Simulation summary

Crystal & Space group & Case & Functional & Remark & Mean electron mass [m_e] \\
\hline
double perovskite Sr$_{2}$AlTaO$_{6}$ & - & biaxial ε$_{∥}$ = +1%, (110) plane & r2SCAN meta-GGA & - & 0.86 \\
C$_{6}$H$_{4}$Br$_{2}$S & P2$_{1}$/c & under 1 GPa & SG4 & doubtful & 6.13 \\
PbZnS$_{2}$O$_{8}$ & P$\bar{3}$ & - & HSE06 hybrid DFT & - & 0.82 \\
CuAl$_{2}$PSe$_{2}$ & I$\bar{4}$m2 & - & DFT (PBEsol) & doubtful & 0.23 \\
anosovite-type Ta$_{3}$N$_{5}$ & - & - & GLLB-SC & - & 0.55 \\
RbCN & R3m & - & HSE06 hybrid DFT & - & 0.83 \\
Ga$_{3}$Al$_{4}$As$_{4}$Sb$_{3}$ & R3m & - & r2SCAN meta-GGA & doubtful & 0.26 \\
KYS$_{2}$ & R$\bar{3}$m & - & DFT (PBEsol) & - & 0.54 \\